Simulation summary

monoclinic hafnia, niobium-on-hafnium substitution complexed with an oxygen-site vacancy, charge -2, spin 1/2, on the O site with 4 Hf at a mean 2.20 Å, about C1 symmetry, nucleus: Hf with 6 O at 2.01 to 2.31 Å, 3.1 Å from the atom with the most spin by HSE06 → net unpaired spin inside the atomic Voronoi polyhedron -0.027 electrons, s-projected spin magnetization within the atom's PAW sphere -0.001 electrons, spin-up minus spin-down p occupation in the atom's PAW sphere -0.001 electrons, atomic d spin population ρd (PAW sphere) -0.017 electrons
3C-SiC (space group F-43m), P on Si's site next to a vacancy of Si, 3C polytype, charge 0, spin 3/2, about Cs symmetry, nucleus: Si with 4 C at 1.84 to 1.90 Å, 1.84 Å from the atom with the most spin, mean of 2 alike by HSE06 → net unpaired spin inside the atomic Voronoi polyhedron 0.009 electrons, s-projected spin magnetization within the atom's PAW sphere -0.003 electrons, spin-up minus spin-down p occupation in the atom's PAW sphere -0.007 electrons, atomic d spin population ρd (PAW sphere) 0.011 electrons